First-principles data

amorphous In-Ga mixed oxide with a molar In-to-Ga ratio of 2:1, O atom (bonded to 2 In and 2 Ga; 3.32 Å from the defect) at an O vacancy (charge +2; the missing O was bonded to 2 In and 1 Ga; nearest metals Ga at 2.6 Å, In at 2.6 Å, In at 2.8 Å, In at 3.2 Å and In at 3.4 Å) | HSE06 on r2SCAN geometries (remark: such values missed their lab check; a learned potential made the glass; includes a lasting rearrangement of the glass) | ¹⁷O NMR quadrupolar coupling parameter C_Q -2.26 MHz
amorphous InGaZnO4, O atom (bonded to 1 In, 1 Ga and 1 Zn; 3.22 Å from the defect) at an O vacancy (charge +2; the missing O was bonded to 2 In and 2 Ga; nearest metals In at 2.2 Å, Ga at 2.3 Å, Ga at 2.4 Å, In at 2.7 Å and Ga at 3.3 Å) | HSE06 on r2SCAN geometries (remark: such values missed their lab check; a learned potential made the glass; the sign means little, as η is near 1) | ¹⁷O NMR quadrupolar coupling parameter C_Q 4.31 MHz
amorphous In-Zn mixed oxide with a molar In-to-Zn ratio of 1:2, O atom (bonded to 2 In and 2 Zn; 3.25 Å from the defect) at an O vacancy (charge +2; the missing O was bonded to 3 In and 1 Zn; nearest metals In at 2.2 Å, Zn at 2.2 Å, In at 2.5 Å, In at 2.5 Å and Zn at 3.2 Å) | r²SCAN (remark: such values missed their lab check; a learned potential made the glass; includes a lasting rearrangement of the glass) | ¹⁷O NMR quadrupolar coupling parameter C_Q -3.15 MHz | EFG asymmetry parameter η 0.60
a-In–Ga–Zn–O with cation ratio In:Ga:Zn = 1:3:6, O atom (bonded to 1 In, 2 Ga and 1 Zn; 3.92 Å from the defect) at an O vacancy holding one H (charge +1; as H on metal; the missing O was bonded to 3 In and 1 Zn; nearest metals In at 2.2 Å, In at 2.5 Å, Zn at 2.5 Å, In at 2.5 Å and In at 3.0 Å) | LAK on r2SCAN geometries (remark: such values missed their lab check; a learned potential made the glass) | ¹⁷O NMR quadrupolar coupling parameter C_Q -1.42 MHz
amorphous In-Zn mixed oxide with a molar In-to-Zn ratio of 2:1, O atom (bonded to 2 In and 1 Zn; 3.37 Å from the defect) at an O vacancy with one H 3.7 Å away (charge -1; as H on metal; the missing O was bonded to 1 In and 2 Zn; the metals nearest to the vacant site are Zn at 1.7 Å, In at 1.8 Å, Zn at 1.8 Å, Zn at 3.0 Å and In at 3.4 Å) | LAK on r2SCAN geometries (remark: such values missed their lab check; a learned potential made the glass; it may ionize in a larger cell; metals trap two of the electrons, and in HSE06 such forms are almost never as stable as charge +1) | ¹⁷O NMR quadrupolar coupling parameter C_Q 1.98 MHz
a-In–Ga–Zn–O with cation ratio In:Ga:Zn = 1:4:1, O atom (bonded to 1 In and 2 Ga; 2.96 Å from the defect) at an O vacancy holding two H (charge +2; as one H on metal and a hydroxyl; the missing O was bonded to 1 In, 1 Ga and 1 Zn; nearest metals Ga at 2.0 Å, In at 2.2 Å, Zn at 2.2 Å, Ga at 3.2 Å and Ga at 3.8 Å) | LAK on r2SCAN geometries (remark: such values missed their lab check; a learned potential made the glass) | ¹⁷O NMR quadrupolar coupling parameter C_Q 4.98 MHz
amorphous In-Ga mixed oxide with a molar In-to-Ga ratio of 1:5, O atom (bonded to 1 In and 2 Ga; 3.18 Å from the defect) at an O vacancy with one H 3.0 Å away (charge -1; as H on metal; the missing O was bonded to 3 Ga; the metals nearest to the vacant site are Ga at 1.4 Å, Ga at 1.7 Å, Ga at 2.2 Å, Ga at 3.5 Å and Ga at 3.5 Å) | LAK on r2SCAN geometries (remark: such values missed their lab check; a learned potential made the glass; metals trap two of the electrons, and in HSE06 such forms are almost never as stable as charge +1; includes a lasting rearrangement of the glass; the sign means little, as η is near 1) | ¹⁷O NMR quadrupolar coupling parameter C_Q 2.91 MHz
amorphous In-Ga-Zn oxide (In:Ga:Zn = 4:1:1), O atom (bonded to 2 In and 1 Ga at 1.99 to 2.09 Å), defect-free, quenched sample 5 | HSE06 on r2SCAN geometries (remark: such values missed their lab check; a learned potential made the glass) | ¹⁷O NMR quadrupolar coupling parameter C_Q 6.34 MHz
amorphous Ga2O3, O atom (bonded to 3 Ga; 3.80 Å from the defect) at interstitial H (charge -1; as a hydroxyl; nearest metals Ga at 2.4 Å, Ga at 2.5 Å, Ga at 2.7 Å, Ga at 2.9 Å and Ga at 3.2 Å) | HSE06 on r2SCAN geometries (remark: such values missed their lab check; a learned potential made the glass; metals trap two of the electrons; includes a lasting rearrangement of the glass) | ¹⁷O NMR quadrupolar coupling parameter C_Q 5.24 MHz
amorphous Ga-Zn mixed oxide with a molar Ga-to-Zn ratio of 1:5, O atom (neighbours Ga at 1.89 Å (which has 4 O), Zn at 1.97 Å (3 O), Zn at 2.06 Å (4 O), Zn at 2.28 Å (5 O); 2.22 Å from the defect) at an O vacancy (charge +2; the missing O was bonded to 4 Zn; nearest metals Zn at 2.1 Å, Zn at 2.4 Å, Zn at 2.6 Å, Zn at 3.0 Å and Ga at 3.2 Å) | LAK on r2SCAN geometries (remark: such values missed their lab check; a learned potential made the glass; includes a lasting rearrangement of the glass) | ¹⁷O NMR quadrupolar coupling parameter C_Q 2.59 MHz | EFG asymmetry parameter η 0.35
a-In–Ga–Zn–O with cation ratio In:Ga:Zn = 3:2:1, O atom (bonded to 3 In and 1 Zn; 2.42 Å from the defect) at an O vacancy (charge +2; the missing O was bonded to 1 In, 1 Ga and 2 Zn; nearest metals Ga at 2.3 Å, Zn at 2.3 Å, Zn at 2.5 Å, In at 2.6 Å and Zn at 3.1 Å) | LAK on r2SCAN geometries (remark: such values missed their lab check; a learned potential made the glass) | ¹⁷O NMR quadrupolar coupling parameter C_Q 5.34 MHz
a-In–Ga–Zn–O with cation ratio In:Ga:Zn = 2:1:3, O atom (neighbours Zn at 1.90 Å (which has 4 O), Ga at 1.92 Å (4 O), Zn at 1.96 Å (4 O), In at 2.27 Å (6 O); 2.8 Å from the defect) at an O vacancy (charge +2; the missing O was bonded to 2 In and 1 Zn; nearest metals Zn at 2.4 Å, Zn at 2.6 Å, In at 2.7 Å, In at 3.0 Å and In at 3.1 Å) | r²SCAN (remark: such values missed their lab check; a learned potential made the glass) | ¹⁷O NMR quadrupolar coupling parameter C_Q -2.00 MHz | EFG asymmetry parameter η 0.81
a-In–Ga–Zn–O with cation ratio In:Ga:Zn = 3:1:1, O atom (neighbours In at 2.01 Å (which has 5 O), In at 2.05 Å (5 O), In at 2.09 Å (5 O); 2.54 Å from the defect) at an O vacancy with one H 2.9 Å away (charge -1; as H on metal; the missing O was bonded to 2 In, 1 Ga and 1 Zn; the metals nearest to the vacant site are In at 1.4 Å, Ga at 1.7 Å, In at 2.5 Å, Zn at 2.5 Å and In at 3.6 Å) | r²SCAN (remark: such values missed their lab check; a learned potential made the glass; metals trap two of the electrons, and in HSE06 such forms are almost never as stable as charge +1) | ¹⁷O NMR quadrupolar coupling parameter C_Q 4.77 MHz | EFG asymmetry parameter η 0.59
amorphous Ga-Zn oxide (Ga:Zn = 5:1), O atom (bonded to 2 Ga and 2 Zn; 3.12 Å from the defect) at interstitial H (charge -1; as a hydroxyl; nearest metals Ga at 2.4 Å, Ga at 2.6 Å, Zn at 2.7 Å, Ga at 3.0 Å and Ga at 3.2 Å) | LAK on r2SCAN geometries (remark: such values missed their lab check; a learned potential made the glass; metals trap two of the electrons; includes a lasting rearrangement of the glass) | ¹⁷O NMR quadrupolar coupling parameter C_Q -3.13 MHz
amorphous Ga-Zn mixed oxide with a molar Ga-to-Zn ratio of 2:1, O atom (bonded to 1 Ga and 2 Zn; 3.22 Å from the defect) at an O vacancy (charge +2; the missing O was bonded to 2 Ga and 1 Zn; nearest metals Zn at 2.2 Å, Ga at 2.7 Å, Ga at 3.3 Å, Ga at 3.5 Å and Zn at 3.5 Å) | r²SCAN (remark: such values missed their lab check; a learned potential made the glass) | ¹⁷O NMR quadrupolar coupling parameter C_Q 5.70 MHz | EFG asymmetry parameter η 0.45
amorphous In2O3, O atom (bonded to 4 In at 2.12 to 2.42 Å), quenched, defect-free, sample ID 6 | HSE06 on r2SCAN geometries (remark: such values missed their lab check; a learned potential made the glass) | ¹⁷O NMR quadrupolar coupling parameter C_Q 1.74 MHz
amorphous In-Ga mixed oxide with a molar In-to-Ga ratio of 1:2, O atom (bonded to 3 Ga; 3.79 Å from the defect) at interstitial H (charge -1; as H on metal; nearest metals Ga at 1.8 Å, In at 2.0 Å, In at 2.1 Å, Ga at 3.0 Å and Ga at 3.6 Å) | HSE06 on r2SCAN geometries (remark: such values missed their lab check; a learned potential made the glass; usually not the lowest form at this charge) | ¹⁷O NMR quadrupolar coupling parameter C_Q 4.96 MHz
a-In–Ga–Zn–O with cation ratio In:Ga:Zn = 1:1:2, O atom (bonded to 1 In, 1 Ga and 2 Zn; 3.30 Å from the defect) at an O vacancy (charge 0; the missing O was bonded to 1 Ga and 3 Zn; nearest metals Ga at 1.4 Å, Zn at 1.7 Å, Zn at 1.7 Å, Zn at 2.3 Å and Zn at 3.3 Å) | LAK on r2SCAN geometries (remark: such values missed their lab check; a learned potential made the glass) | ¹⁷O NMR quadrupolar coupling parameter C_Q 2.79 MHz
amorphous In-Ga mixed oxide with a molar In-to-Ga ratio of 3:1, O atom (bonded to 1 In and 2 Ga at 1.84 to 2.12 Å), quenched, defect-free, sample ID 6 | r²SCAN (remark: such values missed their lab check; a learned potential made the glass) | ¹⁷O NMR quadrupolar coupling parameter C_Q 4.51 MHz | EFG asymmetry parameter η 0.59
amorphous In-Zn oxide (In:Zn = 5:1), O atom (bonded to 2 In and 1 Zn at 1.93 to 2.10 Å), defect-free, quenched sample 6 | r²SCAN (remark: such values missed their lab check; a learned potential made the glass) | ¹⁷O NMR quadrupolar coupling parameter C_Q 5.38 MHz | EFG asymmetry parameter η 0.33
amorphous Ga-Zn oxide (Ga:Zn = 1:1), O atom (bonded to 3 Ga and 1 Zn; to 2 Ga and 1 Zn without the defect; 3.28 Å from the defect) at an O vacancy (charge 0; the missing O was bonded to 2 Ga and 1 Zn; nearest metals Ga at 1.5 Å, Ga at 1.7 Å, Ga at 3.5 Å, Ga at 3.6 Å and Zn at 3.6 Å) | HSE06 on r2SCAN geometries (remark: such values missed their lab check; a learned potential made the glass; includes a lasting rearrangement of the glass) | ¹⁷O NMR quadrupolar coupling parameter C_Q -1.47 MHz
amorphous In-Ga mixed oxide with a molar In-to-Ga ratio of 1:1, O atom (bonded to 2 In and 1 Ga at 1.81 to 2.17 Å), quenched, defect-free, sample ID 5 | HSE06 on r2SCAN geometries (remark: such values missed their lab check; a learned potential made the glass) | ¹⁷O NMR quadrupolar coupling parameter C_Q 5.31 MHz
amorphous In-Ga-Zn oxide (In:Ga:Zn = 2:3:1), O atom (bonded to 2 In and 1 Ga; 2.78 Å from the defect) at an O vacancy (charge 0; the missing O was bonded to 2 In, 1 Ga and 1 Zn; nearest metals In at 1.9 Å, Ga at 2.2 Å, Zn at 2.4 Å, In at 2.8 Å and Ga at 3.5 Å) | LAK on r2SCAN geometries (remark: such values missed their lab check; a learned potential made the glass) | ¹⁷O NMR quadrupolar coupling parameter C_Q 4.63 MHz
a-In–Ga–Zn–O with cation ratio In:Ga:Zn = 2:1:2, O atom (bonded to 1 In, 1 Ga and 2 Zn; 3.17 Å from the defect) at an O vacancy with one H 2.3 Å away (charge -1; as H on metal; the missing O was bonded to 2 In and 1 Zn; the metals nearest to the vacant site are In at 1.6 Å, In at 1.8 Å, Zn at 2.3 Å, Zn at 2.8 Å and Zn at 3.3 Å) | HSE06 on r2SCAN geometries (remark: such values missed their lab check; a learned potential made the glass; metals trap two of the electrons, and in HSE06 such forms are almost never as stable as charge +1) | ¹⁷O NMR quadrupolar coupling parameter C_Q 1.60 MHz
amorphous In-Zn mixed oxide with a molar In-to-Zn ratio of 1:1, O atom (bonded to 4 Zn; 2.66 Å from the defect) at an O vacancy holding one H (charge -1; as H on metal; the missing O was bonded to 1 In and 2 Zn; nearest metals Zn at 1.7 Å, In at 1.9 Å, Zn at 2.0 Å, Zn at 3.1 Å and Zn at 3.4 Å) | HSE06 on r2SCAN geometries (remark: such values missed their lab check; a learned potential made the glass; it may ionize in a larger cell; metals trap two of the electrons, and in HSE06 such forms are almost never as stable as charge +1) | ¹⁷O NMR quadrupolar coupling parameter C_Q 2.52 MHz
amorphous In-Zn mixed oxide with a molar In-to-Zn ratio of 1:5, O atom (bonded to 2 In and 2 Zn; 2.91 Å from the defect) at interstitial H (charge +1; as a hydroxyl; nearest metals Zn at 2.2 Å, Zn at 2.4 Å, Zn at 2.6 Å, Zn at 2.7 Å and In at 2.8 Å) | LAK on r2SCAN geometries (remark: such values missed their lab check; a learned potential made the glass; the sign means little, as η is near 1) | ¹⁷O NMR quadrupolar coupling parameter C_Q -1.56 MHz
a-In–Ga–Zn–O with cation ratio In:Ga:Zn = 5:1:6, O atom (bonded to 2 In and 2 Zn; 2.93 Å from the defect) at an O vacancy holding two H (charge 0; as two H on metals; the missing O was bonded to 4 Zn; nearest metals Zn at 1.9 Å, Zn at 1.9 Å, Zn at 1.9 Å, Zn at 2.2 Å and Ga at 3.5 Å) | LAK on r2SCAN geometries (remark: such values missed their lab check; a learned potential made the glass) | ¹⁷O NMR quadrupolar coupling parameter C_Q -1.50 MHz
amorphous In-Ga-Zn oxide (In:Ga:Zn = 10:1:1), O atom (bonded to 3 In; 2.73 Å from the defect) at an O vacancy (charge +2; the missing O was bonded to 2 In and 1 Zn; nearest metals In at 2.4 Å, Zn at 2.5 Å, In at 2.6 Å, In at 3.3 Å and In at 3.6 Å) | r²SCAN (remark: such values missed their lab check; a learned potential made the glass; the structure isn't a minimum in HSE06; includes a lasting rearrangement of the glass) | ¹⁷O NMR quadrupolar coupling parameter C_Q 5.15 MHz | EFG asymmetry parameter η 0.58
a-In–Ga–Zn–O with cation ratio In:Ga:Zn = 4:2:3, O atom (bonded to 2 In and 1 Ga; 3.09 Å from the defect) at an O vacancy holding one H (charge -1; as H on metal; the missing O was bonded to 1 In, 1 Ga and 1 Zn; nearest metals Ga at 1.8 Å, Zn at 2.5 Å, In at 2.6 Å, Zn at 3.0 Å and In at 3.5 Å) | HSE06 on r2SCAN geometries (remark: such values missed their lab check; a learned potential made the glass; it may ionize in a larger cell; metals trap two of the electrons, and in HSE06 such forms are almost never as stable as charge +1) | ¹⁷O NMR quadrupolar coupling parameter C_Q 4.99 MHz
a-In–Ga–Zn–O with cation ratio In:Ga:Zn = 2:1:1, O atom (bonded to 1 In, 1 Ga and 1 Zn; 3.23 Å from the defect) at interstitial H (charge -1; as a hydroxyl; nearest metals In at 2.4 Å, Ga at 2.5 Å, In at 2.8 Å, In at 2.8 Å and In at 3.2 Å) | HSE06 on r2SCAN geometries (remark: such values missed their lab check; a learned potential made the glass; it may ionize in a larger cell; metals trap two of the electrons, and in HSE06 such forms are almost never as stable as charge +1; includes a lasting rearrangement of the glass) | ¹⁷O NMR quadrupolar coupling parameter C_Q -5.55 MHz
amorphous Ga-Zn mixed oxide with a molar Ga-to-Zn ratio of 1:2, O atom (bonded to 2 Ga and 1 Zn; 2.80 Å from the defect) at an O vacancy (charge 0; the missing O was bonded to 3 Ga and 1 Zn; nearest metals Ga at 1.6 Å, Ga at 1.7 Å, Ga at 2.1 Å, Zn at 2.4 Å and Ga at 3.1 Å) | LAK on r2SCAN geometries (remark: such values missed their lab check; a learned potential made the glass) | ¹⁷O NMR quadrupolar coupling parameter C_Q 4.72 MHz